- Ta impurity at the coincidence-matched Rh(111)/bilayer-graphene heterointerface, one solute atom in 0.81 nm², cells matched 13:16 at the surfaces, in-plane twist 13.9°, graphene strains -1.6% and -1.6%: RPBE+D4 (remark: the same calculation in r2SCAN missed its lab check; an idealized interface, with no sites tried inside the graphene; its dispersion energy is unsure; its electronic state is unsure) effect of solute on work of separation, per solute atom, Rice-Wang (positive = cohesion-enhancing, negative = embrittling), Rh-side fracture surface carrying the solute 0.13 eV